DFT results

Crystal; Space group; Method; Result
Sr4TiRuO8; #65; DFT (r2SCAN); "1D u_rms(Sr) at 298 K 0.081 Å; 1D u_rms(Ti) at 298 K 0.064 Å; 1D u_rms(Ru) at 298 K 0.053 Å; 1D u_rms(O) at 298 K 0.092 Å"
Ca2Zr3O8; C2/m; DFT (r2SCAN); "1D u_rms(Ca) at 298 K 0.083 Å; 1D u_rms(Zr) at 298 K 0.071 Å; 1D u_rms(O) at 298 K 0.082 Å"
Ca4MgAu; #216; DFT (r2SCAN); "1D u_rms(Ca) at 298 K 0.150 Å; 1D u_rms(Mg) at 298 K 0.144 Å; 1D u_rms(Au) at 298 K 0.163 Å"
Nb3Bi; Pm-3n; DFT (r2SCAN); "1D u_rms(Nb) at 298 K 0.064 Å; 1D u_rms(Bi) at 298 K 0.065 Å"
FePt3O8; P63mc; DFT (r2SCAN); "1D u_rms(Fe) at 298 K 0.071 Å; 1D u_rms(Pt) at 298 K 0.057 Å; 1D u_rms(O) at 298 K 0.075 Å"
Li2PaWO6; #2; DFT (r2SCAN); "1D u_rms(Li) at 298 K 0.121 Å; 1D u_rms(Pa) at 298 K 0.064 Å; 1D u_rms(W) at 298 K 0.060 Å; 1D u_rms(O) at 298 K 0.092 Å"
RbVF4·2H2O; C2/c; r²SCAN+U; "1D u_rms(Rb) at 298 K 0.172 Å; 1D u_rms(V) at 298 K 0.118 Å; 1D u_rms(O) at 298 K 0.149 Å; 1D u_rms(H) at 298 K 0.180 Å; 1D u_rms(F) at 298 K 0.157 Å"
antiperovskite Fe3PtN; -; DFT (r2SCAN); "1D u_rms(Fe) at 298 K 0.094 Å; 1D u_rms(Pt) at 298 K 0.085 Å; 1D u_rms(N) at 298 K 0.090 Å"
stannite-type Cu2FeGeS4; -; DFT (r2SCAN); "1D u_rms(Cu) at 298 K 0.117 Å; 1D u_rms(Fe) at 298 K 0.099 Å; 1D u_rms(Ge) at 298 K 0.086 Å; 1D u_rms(S) at 298 K 0.092 Å"
Y5Co2O12; P1; r²SCAN+U; "1D u_rms(Y) at 298 K 0.062 Å; 1D u_rms(Co) at 298 K 0.055 Å; 1D u_rms(O) at 298 K 0.072 Å"
SrPtSbO6; P312; DFT (r2SCAN); "1D u_rms(Sr) at 298 K 0.091 Å; 1D u_rms(Pt) at 298 K 0.069 Å; 1D u_rms(Sb) at 298 K 0.074 Å; 1D u_rms(O) at 298 K 0.095 Å"
Cs2LiAl3F12; R-3m; DFT (r2SCAN); "1D u_rms(Cs) at 298 K 0.146 Å; 1D u_rms(Li) at 298 K 0.129 Å; 1D u_rms(Al) at 298 K 0.079 Å; 1D u_rms(F) at 298 K 0.114 Å"